crystal & symmetry & theory & result \\
\hline
La3Nb2P2N4 & I4/mmm & r²SCAN & interband ε2 (3 eV) 12; interband ε2 (5 eV) 6.6 \\
La2PdAg intermetallic & P21/m & r²SCAN & interband ε2 (3 eV) 9.9; interband ε2 (5 eV) 5.9 \\
Y2Pt3Zn intermetallic & P63/mmc & r²SCAN & interband ε2 (3 eV) 13; interband ε2 (5 eV) 7.2 \\
VFeSb & F-43m & r²SCAN & interband ε2 (3 eV) 22; interband ε2 (5 eV) 9.4 \\
ScRuPtAl intermetallic & F-43m & r²SCAN & interband ε2 (3 eV) 13; interband ε2 (5 eV) 14 \\
neodymium palladium germanide (Nd2Pd3Ge5) & Ibam & r²SCAN & interband ε2 (0.5 eV) 88; interband ε2 (0.75 eV) 56; interband ε2 (1 eV) 36; interband ε2 (1.25 eV) 27; interband ε2 (1.5 eV) 24; interband ε2 (2 eV) 19 \\
platinum germanide (Pt5Ge) & P-1 & r²SCAN & interband ε2 (0.5 eV) 100; interband ε2 (0.75 eV) 55; interband ε2 (1 eV) 45; interband ε2 (1.25 eV) 38; interband ε2 (1.5 eV) 31; interband ε2 (2 eV) 22 \\
BaPd4Au8 & I4/mmm & r²SCAN & interband ε2 (3 eV) 11; interband ε2 (5 eV) 5.4 \\
Sr3Ni4Sn4 & I-43m & r²SCAN & interband ε2 (0.5 eV) 35; interband ε2 (0.75 eV) 44; interband ε2 (1 eV) 34; interband ε2 (1.25 eV) 36; interband ε2 (1.5 eV) 23; interband ε2 (2 eV) 16 \\
Sc2PtZn2 intermetallic & Cmmm & r²SCAN & interband ε2 (0.5 eV) 36; interband ε2 (0.75 eV) 33; interband ε2 (1 eV) 37; interband ε2 (1.25 eV) 27; interband ε2 (1.5 eV) 18; interband ε2 (2 eV) 11 \\
Sr2Pd3CuGe4 & P-4m2 & r²SCAN & interband ε2 (0.5 eV) 60; interband ε2 (0.75 eV) 26; interband ε2 (1 eV) 14; interband ε2 (1.25 eV) 11; interband ε2 (1.5 eV) 10; interband ε2 (2 eV) 9.4 \\
zirconium indium carbide (Zr4InC2) & R-3m & r²SCAN & interband ε2 (3 eV) 15; interband ε2 (5 eV) 9.1 \\
yttrium rhodium germanide (Y2RhGe3) & Pmm2 & r²SCAN & interband ε2 (3 eV) 12; interband ε2 (5 eV) 8.7 \\
calcium silver germanide (Ca2AgGe) & Fm-3m & r²SCAN & interband ε2 (3 eV) 9.0; interband ε2 (5 eV) 3.9 \\
La3PdIn12 intermetallic & P4/mmm & r²SCAN & interband ε2 (3 eV) 10; interband ε2 (5 eV) 6.7 \\
La2Ir3Si & R-3m & r²SCAN & interband ε2 (3 eV) 16; interband ε2 (5 eV) 10 \\
LaPt2In intermetallic & P63/mmc & r²SCAN & interband ε2 (0.5 eV) 91; interband ε2 (0.75 eV) 47; interband ε2 (1 eV) 26; interband ε2 (1.25 eV) 23; interband ε2 (1.5 eV) 16; interband ε2 (2 eV) 10 \\
Sc4Zn3Sn intermetallic & R-3m & r²SCAN & interband ε2 (0.5 eV) 29; interband ε2 (0.75 eV) 17; interband ε2 (1 eV) 17; interband ε2 (1.25 eV) 29; interband ε2 (1.5 eV) 30; interband ε2 (2 eV) 18 \\
Ni2MnIn & I4/mmm & r²SCAN & interband ε2 (3 eV) 9.4; interband ε2 (5 eV) 6.2 \\
BaIr2GeB & I4mm & r²SCAN & interband ε2 (3 eV) 9.2; interband ε2 (5 eV) 6.3 \\
SrCa2YRh intermetallic & P4/mmm & r²SCAN & interband ε2 (0.5 eV) 36; interband ε2 (0.75 eV) 42; interband ε2 (1 eV) 27; interband ε2 (1.25 eV) 23; interband ε2 (1.5 eV) 15; interband ε2 (2 eV) 11 \\
SmGa intermetallic & Cmcm & r²SCAN & interband ε2 (3 eV) 11; interband ε2 (5 eV) 12 \\
MgIrCuIn intermetallic & F-43m & r²SCAN & interband ε2 (0.5 eV) 29; interband ε2 (0.75 eV) 57; interband ε2 (1 eV) 29; interband ε2 (1.25 eV) 12; interband ε2 (1.5 eV) 8.8; interband ε2 (2 eV) 9.0 \\
Ni2SnAs & Pmmn & r²SCAN & interband ε2 (0.5 eV) 61; interband ε2 (0.75 eV) 30; interband ε2 (1 eV) 21; interband ε2 (1.25 eV) 19; interband ε2 (1.5 eV) 19; interband ε2 (2 eV) 16 \\
Sc4GeC2Bi & P-6m2 & r²SCAN & interband ε2 (0.5 eV) 16; interband ε2 (0.75 eV) 13; interband ε2 (1 eV) 11; interband ε2 (1.25 eV) 17; interband ε2 (1.5 eV) 22; interband ε2 (2 eV) 16 \\
La4B4Br5 & C2/m & r2SCAN+rVV10 & interband ε2 (0.5 eV) 19; interband ε2 (0.75 eV) 4.4; interband ε2 (1 eV) 2.5; interband ε2 (1.25 eV) 1.8; interband ε2 (1.5 eV) 1.7; interband ε2 (2 eV) 3.4 \\
ScCu2Ga intermetallic & P63/mmc & r²SCAN & interband ε2 (3 eV) 13; interband ε2 (5 eV) 8.0 \\
Hf2ZrNi2Pd2P4 & Pm & r²SCAN & interband ε2 (0.5 eV) 19; interband ε2 (0.75 eV) 20; interband ε2 (1 eV) 30; interband ε2 (1.25 eV) 25; interband ε2 (1.5 eV) 21; interband ε2 (2 eV) 22 \\
yttrium zinc sulfide (Y4ZnS2) & Cmcm & r²SCAN & interband ε2 (0.5 eV) 38; interband ε2 (0.75 eV) 33; interband ε2 (1 eV) 22; interband ε2 (1.25 eV) 16; interband ε2 (1.5 eV) 14; interband ε2 (2 eV) 9.8 \\
thorium phosphide (ThP2) & Pnma & r²SCAN & interband ε2 (0.5 eV) 14; interband ε2 (0.75 eV) 9.1; interband ε2 (1 eV) 8.7; interband ε2 (1.25 eV) 11; interband ε2 (1.5 eV) 12; interband ε2 (2 eV) 15 \\
Sc8Ru2Au intermetallic & Imm2 & r²SCAN & interband ε2 (3 eV) 16; interband ε2 (5 eV) 6.4 \\
Ta2NiSe4S2 & C2/m & r2SCAN+rVV10 & interband ε2 (3 eV) 9.0; interband ε2 (5 eV) 9.2 \\